Computed values

HSE06 gives Ti₂AlC MAX phase [P6₃/mmc] a N(E) within ~0.4 eV of EF of 0.256 states/eV per atom.

r²SCAN+SOC predicts that Sb substituting for Sn in YRh2Sn [P63/mmc] (1 in 8) has a N(E) within ~0.4 eV of EF of 0.702 states/eV per atom.

OFR2 gives NbMoCr₃C₂ [Cm] a N(E) within ~0.4 eV of EF of 0.669 states/eV per atom and an energy of mixing ΔE_mix (reference states: Mo₂Cr₃C₂ and Nb₂Cr₃C₂, both in space group C2/m) of 3.934 meV atom⁻¹.

HSEsol+SOC gives Sc6As2PSb3 [C2/m] a N(E) within ~0.4 eV of EF of 0.141 states/eV per atom and an energy of mixing ΔE_mix (reference states: Sc₂AsSb and Sc₂PSb, both in space group R3̄m) of 1.666 meV atom⁻¹.

PBEsol predicts that a Co substitutional on Ni in Ti₃Ni₂Si₄ [C2/m] (1-in-8 replacement) has a N(E) within ~0.4 eV of EF of 0.541 states/eV per atom.

r2SCAN gives a neutral In-on-Ag antisite in AgIn [P6/mmm] (36-atom cell) a N(E) within ~0.4 eV of EF of 0.319 states/eV per atom.

r2SCAN predicts that an Ag substitutional on Hg in CsCl-type CaHg [Pm3̄m] (1-in-16 replacement) has a N(E) within ~0.4 eV of EF of 0.564 states/eV per atom.

LDA predicts that Pt4Pd4Bi [I4/mmm] has a N(E) within ~0.4 eV of EF of 1.042 states/eV per atom.

r2SCAN gives Hf₃Ni₂Zn₉ [Immm] a N(E) within ~0.4 eV of EF of 0.440 states/eV per atom.

HSE06 gives a Sn substitutional on Al in PtZn₂Al [P6₃/mmc] (1-in-8 replacement) a N(E) within ~0.4 eV of EF of 0.183 states/eV per atom.

revTPSS predicts that RuPd₃Si₄ [Pm] has a N(E) within ~0.4 eV of EF of 0.284 states/eV per atom.

r2SCAN predicts that a Ca substitutional on La in La₂Cu₂O₅ [Pbam] (1-in-8 replacement) has a N(E) within ~0.4 eV of EF of 0.228 states/eV per atom.

MS-B86bl predicts that Ca₂IrInN [P4/mmm] has a N(E) within ~0.4 eV of EF of 0.436 states/eV per atom.

PBEsol predicts that a S substitutional on O in RbYbO₂ [R3̄m] (1-in-14 replacement) has a N(E) within ~0.4 eV of EF of 2.880 states/eV per atom.

r2SCAN predicts that Ca₂AuCuP₂ [P6̄m2] has a N(E) within ~0.4 eV of EF of 0.224 states/eV per atom.

r²SCAN+SOC gives Nb₂PtAl₃ [P6₃/mmc] a N(E) within ~0.4 eV of EF of 0.393 states/eV per atom.